When neutral antisite Mo on the W sublattice in ordered W0.5Mo0.5STe (P3m1, No. 156) (24-site supercell, all Δμ = 0 relative to the elemental phases) is calculated with optB88-vdW (remark: doubtful: it includes the strain energy of another functional's geometry), the E_f is -0.46 eV.
We ran rev-vdW-DF2 on Bi substituting for Se (site 4 of 4) in InGa3Se4 (P3m1) (1 in 16) and found that its substitution energy is 1.91 eV.
When intermetallic ThCu2 (P6/mmm, No. 191) is calculated with optB86b-vdW, the electronic DOS in a window of about ±0.2 eV centered on the Fermi energy is 0.754 states/eV per atom and the mean magnitude of the group velocity on the Fermi surface is 4.014 10⁵ m/s.
We ran SCAN on C54 titanium digermanide (Fddd, No. 70) and found that its electronic DOS in a window of about ±0.2 eV centered on the Fermi energy is 0.345 states/eV per atom.
When a (11-20)-oriented surface of intermetallic IrAuIn4 (R-3m, No. 166) (6.9-Å-thick slab) is calculated with DFT (PBE), the work function Φ is 4.27 eV.
When intermetallic Cr2In (I4/mmm, No. 139) is calculated with r2SCAN meta-GGA, the electronic DOS in a window of about ±0.2 eV centered on the Fermi energy is 0.776 states/eV per atom and the mean magnitude of the group velocity on the Fermi surface is 3.426 10⁵ m/s.
We ran PBE0@PBE on a two-dimensional (2D) nanosheet of cadmium lead oxide CdPb3O4 (P4mm, No. 99) (thickness of 2 layers) and found that its computed E_g^dir is 3.233 eV.
We ran SevenNet-0 (machine-learned potential) on a Ga substitutional on Si in willemite-II silicon nitride (substitution level 1/12) and found that its substitution energy is 2.64 eV.
When a sheet of Ni3Cl5Br (Cm) (1 layer) is calculated with vdW-DF2 (remark: doubtful), the E_vac − E_CBM is 5.70 eV.
We ran DFT (PBE) on the (100) surface of In2AlAs3 (I-4m2) (6.3 Å film) and found that its computed E_g^dir is 0.846 eV.
We ran DFT (PBEsol) on intermetallic BeTiNi2 (P4/mmm, No. 123) and found that its electronic DOS in a window of about ±0.4 eV centered on the Fermi energy is 0.687 states/eV per atom, its spin polarisation in the vicinity of the Fermi level is -0.06 % and its maximum local spin moment is 0.096 Bohr magnetons.
We ran rev-vdW-DF2 on a two-dimensional (2D) nanosheet of ZrSSe (C2/m, No. 12) (1-layer) and found that its E_vac − E_CBM is 5.39 eV.